Within DFT (r2SCAN), AuO<sub>8</sub>RbS<sub>2</sub> (space group P-1, No. 2) is found to have a field gradient Vzz (Au) of 7.70 ×10²¹ V/m² and a field gradient's asymmetry (Au) of 0.38.

AuCu<sub>2</sub>Se<sub>4</sub>Si (space group I-42m, No. 121) was studied in DFT (r2SCAN), where its field gradient Vzz (Au) equals 10.1 ×10²¹ V/m² and its field gradient's asymmetry (Au) equals 0.00.

GaPtRhSc (space group I-4m2, No. 119) was studied in DFT (r2SCAN), where its field gradient Vzz (Pt) equals 12.5 ×10²¹ V/m² and its field gradient's asymmetry (Pt) equals 0.00.

Within DFT (r2SCAN), IrRhSn<sub>2</sub>Sr (space group P4/nmm, No. 129) is found to have a field gradient Vzz (Ir) of -7.33 ×10²¹ V/m², a field gradient's asymmetry (Ir) of 0.00, a quadrupole coupling size (Ir) of 145 MHz and a highest NQR line (Ir) of 72.4 MHz.

Within DFT (r2SCAN), PtRu<sub>4</sub>Y<sub>5</sub> (space group P4/mmm, No. 123) is found to have a field gradient Vzz (Pt) of -13.3 ×10²¹ V/m² and a field gradient's asymmetry (Pt) of 0.00.

Within DFT (r2SCAN), BaGa<sub>2</sub>PdPt (space group P4/nmm, No. 129) is found to have a field gradient Vzz (Pt) of -11.8 ×10²¹ V/m² and a field gradient's asymmetry (Pt) of 0.00.

Within DFT (r2SCAN), Ge<sub>4</sub>IrNi<sub>15</sub> (space group P4/mmm, No. 123) is found to have a field gradient Vzz (Ir) of -5.48 ×10²¹ V/m², a field gradient's asymmetry (Ir) of 0.00, a quadrupole coupling size (Ir) of 108 MHz and a highest NQR line (Ir) of 54.1 MHz.

Within DFT (r2SCAN), Ta3Pd7Au2 (space group I4/mmm) is found to have a field gradient Vzz (Au) of -5.20 ×10²¹ V/m², a field gradient's asymmetry (Au) of 0.00, a quadrupole coupling size (Au) of 68.7 MHz and a highest NQR line (Au) of 34.4 MHz.

NiPt<sub>2</sub>Te<sub>6</sub> (space group C2/m, No. 12) was studied in r2SCAN+rVV10, where its field gradient Vzz (Pt) equals 7.44 ×10²¹ V/m² and its field gradient's asymmetry (Pt) equals 0.22.

AuPd<sub>9</sub>Te<sub>2</sub> (space group P4/mmm, No. 123) was studied in DFT (r2SCAN), where its field gradient Vzz (Au) equals 5.80 ×10²¹ V/m², its field gradient's asymmetry (Au) equals 0.00, its quadrupole coupling size (Au) equals 76.7 MHz and its highest NQR line (Au) equals 38.4 MHz.

Within DFT (r2SCAN), Zr2Pt2Bi (space group P4/mbm) is found to have a field gradient Vzz (Pt) of -17.5 ×10²¹ V/m² and a field gradient's asymmetry (Pt) of 0.22.

Within r2SCAN+rVV10, AuCdCsS<sub>2</sub> (space group Cmme, No. 67) is found to have a field gradient Vzz (Au) of -53.7 ×10²¹ V/m², a field gradient's asymmetry (Au) of 0.41, a quadrupole coupling size (Au) of 710 MHz and a highest NQR line (Au) of 365 MHz.

MgPt<sub>2</sub>Y (space group P4/mmm, No. 123) was studied in DFT (r2SCAN), where its field gradient Vzz (Pt) equals -6.57 ×10²¹ V/m² and its field gradient's asymmetry (Pt) equals 0.00.

Within DFT (r2SCAN), AuMn<sub>4</sub>Pd<sub>15</sub> (space group P4/mmm, No. 123) is found to have a field gradient Vzz (Au) of 1.70 ×10²¹ V/m², a field gradient's asymmetry (Au) of 0.00, a quadrupole coupling size (Au) of 22.5 MHz and a highest NQR line (Au) of 11.2 MHz.

K2PbHgO4 (space group P2/m) was studied in DFT (r2SCAN), where its field gradient Vzz (Pb) equals 18.8 ×10²¹ V/m², its field gradient Vzz (Hg) equals 26.8 ×10²¹ V/m², its field gradient's asymmetry (Hg) equals 0.06, its quadrupole coupling size (Hg) equals 251 MHz and its highest NQR line (Hg) equals 125 MHz.

Pd7AuTe2 (space group I4/mmm) was studied in DFT (r2SCAN), where its field gradient Vzz (Au) equals 1.57 ×10²¹ V/m², its field gradient's asymmetry (Au) equals 0.00, its quadrupole coupling size (Au) equals 20.8 MHz and its highest NQR line (Au) equals 10.4 MHz.

CeCoEuH<sub>6</sub> (space group F-43m, No. 216) was studied in DFT (r2SCAN), where its field gradient Vzz (Eu) equals -0.40 ×10²¹ V/m², its field gradient's asymmetry (Eu) equals 0.00, its quadrupole coupling size (Eu) equals 8.65 MHz, its highest NQR line (Eu) equals 2.60 MHz, its field gradient Vzz (Co) equals 0.43 ×10²¹ V/m² and its field gradient's asymmetry (Co) equals 0.00.

Within DFT (r2SCAN), Au<sub>2</sub>Hf<sub>3</sub>NiZn<sub>3</sub> (space group P-62m, No. 189) is found to have a field gradient Vzz (Au) of 24.6 ×10²¹ V/m², a field gradient's asymmetry (Au) of 0.00, a quadrupole coupling size (Au) of 326 MHz and a highest NQR line (Au) of 163 MHz.

Within DFT (r2SCAN), IrNiSb (space group P4/nmm, No. 129) is found to have a field gradient Vzz (Ir) of -7.10 ×10²¹ V/m² and a field gradient's asymmetry (Ir) of 0.00.

Ga<sub>2</sub>IrSc<sub>4</sub>Zn (space group R-3m, No. 166) was studied in DFT (r2SCAN), where its field gradient Vzz (Ir) equals 7.95 ×10²¹ V/m², its field gradient's asymmetry (Ir) equals 0.00, its quadrupole coupling size (Ir) equals 157 MHz and its highest NQR line (Ir) equals 78.4 MHz.

Within DFT (r2SCAN), Gd<sub>3</sub>O<sub>10</sub>Os<sub>2</sub> (space group P-1, No. 2) is found to have a field gradient Vzz (Os) of -17.5 ×10²¹ V/m², a field gradient's asymmetry (Os) of 0.64, a quadrupole coupling size (Os) of 363 MHz and a highest NQR line (Os) of 194 MHz.

Within DFT (r2SCAN), AgAuInSr (space group R3m, No. 160) is found to have a field gradient Vzz (Au) of 25.1 ×10²¹ V/m², a field gradient's asymmetry (Au) of 0.00, a quadrupole coupling size (Au) of 332 MHz and a highest NQR line (Au) of 166 MHz.

H<sub>6</sub>HgK<sub>2</sub>Zn<sub>2</sub> (space group P-1, No. 2) was studied in DFT (r2SCAN), where its field gradient Vzz (Hg) equals 5.92 ×10²¹ V/m² and its field gradient's asymmetry (Hg) equals 0.43.

FePt<sub>2</sub>Rh (space group P4/mmm, No. 123) was studied in DFT (r2SCAN), where its field gradient Vzz (Rh) equals -1.07 ×10²¹ V/m², its field gradient Vzz (Pt) equals -4.62 ×10²¹ V/m² and its field gradient's asymmetry (Pt) equals 0.15.